Computed values

Li2LaCeO2Se2 (P4mm) was studied in HSE06, where its theoretical bandgap energy equals 2.97 eV. Bi2Sn3Se6 (R-3m) was studied in r²SCAN+rVV10, where its energy spacing of the two uppermost valence bands equals 0.42 eV. TiTaAlC (P-6m2) was studied in r2SCAN, where its electric field gradient V_zz at Ti equals 1.86 ×10²¹ V/m², its quadrupole asymmetry parameter for titanium equals 0.00, its magnitude of the Ti quadrupole coupling constant equals 11.1 MHz, its highest ν_NQR(Ti) equals 2.38 MHz, its electric field gradient V_zz at Ta equals 12.7 ×10²¹ V/m² and its quadrupole asymmetry parameter for tantalum equals 0.00. La2AsO2 (I4/mmm) was studied in r2SCAN, where its C_abs/V of a small sphere in water (400–700 nm) equals 2.2 μm²/μm³ and its C_abs/V of a small sphere in water (700–1350 nm) equals 29 μm²/μm³. Ba2Pt6GaSi (R-3m) was studied in r2SCAN, where its Ba 5d partial density of states at the Fermi level per eV per Ba atom equals 0.34, its Pt 5d partial density of states at the Fermi level per eV per Pt atom equals 0.43, its Ga 4s partial density of states at the Fermi level per eV per Ga atom equals 0.021, its Ga 4p partial density of states at the Fermi level per eV per Ga atom equals 0.33 and its Si 3p partial density of states at the Fermi level per eV per Si atom equals 0.71. YScTa2Ge2 (P4mm) was studied in r2SCAN, where its electric field gradient V_zz at Y equals -5.47 ×10²¹ V/m², its quadrupole asymmetry parameter for yttrium equals 0.00, its electric field gradient V_zz at Sc equals -1.95 ×10²¹ V/m², its quadrupole asymmetry parameter for scandium equals 0.00, its magnitude of the Sc quadrupole coupling constant equals 10.4 MHz and its highest ν_NQR(Sc) equals 2.22 MHz. Within r²SCAN+rVV10 shifted to the HSE06 gap, CsNdTe2 (R-3m) (remark: 4f levels left out) is found to have a theoretical excess of the optical onset over the energy gap of 0.75 eV, an energy at which direct absorption first reaches 10 per micrometre of 2.73 eV, a direct contribution to the absorption coefficient at 589 nm of 0.00 per μm and a limiting efficiency of a 0.5-micrometre-thick solar cell based on the direct absorption spectrum of 6.7 %. Within r2SCAN, Nb2CrIr9 (P4/mmm) is found to have an atomic volume of 14.5 Å³ per atom. AcCrOsO6 (P312) was studied in r²SCAN+U, where its magnitude of m_s(Cr) with SOC equals 2.31 Bohr magnetons and its magnitude of m_s(Os) with SOC equals 0.82 Bohr magnetons. Lu2CI2 (R-3m) was studied in r²SCAN+rVV10, where its hole effective mass m_h* in the (001) plane equals 0.41 m_0 and its effective hole mass along the crystallographic c axis equals 3.5 m_0. CuMnSeS (R3m) was studied in r2SCAN, where its Cu 3d orbital occupancy per atom equals 9.6, its DOS-weighted average of E − E_F over occupied Cu 3d states equals -2.40 eV, its Mn 3d orbital occupancy per atom equals 5.3, its DOS-weighted average of E − E_F over occupied Mn 3d states equals -2.82 eV, its Se 4p orbital occupancy per atom equals 4.8 and its DOS-weighted average of E − E_F over occupied Se 4p states equals -3.07 eV. Within r2SCAN, Y6RhS5 (C2/m) is found to have a formation energy from the elements of -2.03 eV/atom.